First-principles data

crystal  space group  case  theory  result
wolframite indium tantalate  -  Ca(In) center, 1 in 4  r²SCAN  calculated widest gap near the Fermi level 4.258 eV; calculated gap between filled and empty levels 0.000 eV
KP3Zn4  R-3m  Hg(Zn) center (4-fold site), 1 in 16  r²SCAN  calculated widest gap near the Fermi level 0.399 eV; calculated gap between filled and empty levels 0.399 eV
Ga2In3N5  R3m  -  HISS  calculated widest gap near the Fermi level 1.756 eV; calculated gap between filled and empty levels 1.756 eV
delafossite CuLaO2  R-3m  Ge(Cu) center, 1 in 8  HSE06  calculated widest gap near the Fermi level 1.081 eV; calculated gap between filled and empty levels 1.081 eV; net spin moment of the cell 1 μB; largest spin moment on one atom 0.085 μB